Co3Ir4Ni3 [Pmmn], superlattice period 2 + 2 by DFT (PBEsol) -> average distance d_avg from Co to the 12 nearest atoms 2.557 Å